Simulation summary

formula  space group  system  functional  remark  result
hexagonal ordered Zr2In0.5Al0.5C  P-6m2, #187  on the lattice of Zr4CdAlC2  DFT-PBE  -  mean nearest-neighbour (NN) spacing 2.507 Å; avg. NN distance at the In site (12 neighbors) 3.272 Å
monoclinic HfPt2Si  P21/m, #11  -  PET-OMat-S (machine-learned potential)  doubtful: it relaxed to a cell whose proportions differ from the given one's by over 8%  Hill shear modulus 23.64 GPa; VRH-averaged elastic modulus E 67.25 GPa